B2 La1 N2 Sb2 Y1 (space group P4mm) / LDA / formation energy per atom: -0.50 eV atom⁻¹
Cu5 Rh1 (space group Cmmm), +3.6% shear, axes [100] and [001] / PET-MAD-S 1.6 (machine-learned potential) / wavenumber of the lowest-lying optical phonon at the Brillouin zone centre (negative if imaginary): 135.3 cm⁻¹
Ag1 Cu1 Se4 Y2 (space group Cm) / PBEsol (remark: doubtful) / ε∞ (isotropic average): 9.408 / long-wavelength refractive index n∞ averaged over polarisation directions: 3.067
Os1 Ru1 Sb4 (space group P2/m) / PBEsol / Hill-averaged shear modulus GH: 89.46 GPa / Hill Young's modulus EH: 220.6 GPa / Poisson's ratio νH in the Hill approximation: 0.233 / polycrystalline longitudinal elastic wave velocity vl: 5.021 km/s / S-wave velocity of the polycrystalline material: 2.963 km/s / Debye characteristic temperature from elastic data: 353.5 K
ScAuF4 (space group P4/mmm) / PBEsol (remark: doubtful) / ε∞ (isotropic average): 3.793 / long-wavelength refractive index n∞ averaged over polarisation directions: 1.948
Ag3 Au1 Se2 (space group R-3m) / PBEsol / directionally averaged hole effective mass (harmonic mean): 0.546 m_e
Pd3Sn (space group Pmmn), on the lattice of Ag3Sn / r2SCAN (remark: without LO-TO splitting) / highest-frequency Γ mode without LO–TO splitting: 124 cm⁻¹
ZrSnO4 (space group I-4m2), +1.6% biaxial strain in the (001) plane / r2SCAN (remark: without LO-TO splitting) / highest-frequency Γ mode without LO–TO splitting: 672 cm⁻¹
FrRbK2OI2 (space group I4mm) / r2SCAN / ε(0): 6.5
Ag2 Li1 S4 Sb1 (space group I-4), uniaxial strain ∥ [110]: -1% / DD-r²SCANH / calculated min. direct gap: 2.310 eV
Al6 As5 Sb1 (space group P3m1) / r2SCAN / wavenumber of the lowest-lying optical phonon at the Brillouin zone centre (negative if imaginary): 43.04 cm⁻¹ / directionally averaged lattice thermal conductivity κL at 300 K: 48.99 W m⁻¹ K⁻¹ / κL (⊥ c, 300 K): 58.61 W m⁻¹ K⁻¹ / κl,avg (300 K, no isotope scattering): 49.43 W m⁻¹ K⁻¹
Ag1 Ni3 Pd1 (space group C2/c) / HSE06 / calculated bandgap energy: 0.00 eV
Al2 Ba1 O9 Sr2 Zr1 (space group P-3m1), -0.5% biaxial strain parallel to (0001) / HSE12+SOC / calculated bandgap energy: 0.00 eV
Mg2Bi2S4IBr (space group Cm) / HSE06 / Hill-averaged shear modulus GH: 23.38 GPa / Hill Young's modulus EH: 57.36 GPa / ω_max(Γ) of the simulation cell: 318.9 cm⁻¹ / mixing enthalpy with respect to C2/m MgBiS2Br and C2/m MgBiS2I: -2.713 meV atom⁻¹ / Poisson's ratio νH in the Hill approximation: 0.227 / polycrystalline longitudinal elastic wave velocity vl: 3.525 km/s
C1 Mo1 V1 (space group P31m) / PET-OMat-S (machine-learned potential) / wavenumber of the lowest-lying optical phonon at the Brillouin zone centre (negative if imaginary): 155.6 cm⁻¹
Cu2 S3 Si1 (space group Cmc21), uniaxial strain ∥ [100]: -2% / SevenNet-l3i5 (machine-learned potential) / V/N: 17.7 Å³ per atom
Ta2VC2 (space group R-3m) / HSE06 / calculated bandgap energy: 0.00 eV
Au2 Ru1 Y3 (space group P4/mmm) / r2SCAN / a-axis length: 3.499 angstrom / lattice parameter c: 10.71 angstrom / mass density: 9.652 g/cm^3 / average nearest-neighbor distance: 3.026 angstrom
Cd1 In2 O6 Zn2 (space group R3m), -3% biaxial strain parallel to (11-20) / DSH / calculated bandgap energy: 2.91 eV
Ag3 Au3 Sn2 (space group P-6m2) / SevenNet-l3i5 (machine-learned potential) / V/N: 19.7 Å³ per atom
TaWTiRu (space group F-43m), on the lattice of TaWMoRu / PET-OMAD-S (machine-learned potential) (remark: without LO-TO splitting) / highest-frequency Γ mode without LO–TO splitting: 282 cm⁻¹
HfNi4Al3 (space group P4/mmm) / MS-B86bl / V/N: 12.9 Å³ per atom
LaTaNbPt2 (space group I-4m2) / HSE06 / formation energy per atom: -0.52 eV atom⁻¹
Ag1 Au5 Pt2 (space group I4/mmm) / PBEsol / bulk modulus B: 191 GPa